Computed values

| Formula | Symmetry | Functional | Remark | Lowest zone-center optical phonon frequency (negative if imaginary) [cm^-1] |
|---|---|---|---|---|
| Pd7Sn3 | C2/m | PET-OMat-S (machine-learned potential) | - | 56.22 |
| Y4Si5Ge3 | C2 | SevenNet-l3i5 (machine-learned potential) | - | 32.57 |
| Au4Zn4Ge | I4/mmm | MACE-MPA-0 (machine-learned potential) | - | -36.82 |
| TiMnAu6 | C2/m | PET-OMat-S (machine-learned potential) | - | 47.95 |
| MnFeCo4Ga2 | P4/mmm | DFT (PBEsol) | - | 114.0 |
| MgPtAu6 | I4/mmm | MACE-MPA-0 (machine-learned potential) | - | 50.95 |
| Zr8Ru3Zn | P4/mmm | DFT (PBEsol) | - | 43.83 |
| Lu4FeCd3 | P4/mmm | PET-OMat-S (machine-learned potential) | doubtful: it relaxed to a cell whose proportions differ from the given one's by over 8% | 34.49 |
| TiAu2Ga | P4/mmm | DFT (PBEsol) | - | 54.08 |
| Ag2AlF5 | Immm | PET-MAD-S 1.6 (machine-learned potential) | - | 80.14 |
| Ti3Ir | Fm-3m | hybrid DFT (HSE06) | not the ground state | 165.6 |
| Ba2PtCuAl4 | Amm2 | DFT (PBEsol) | - | 58.38 |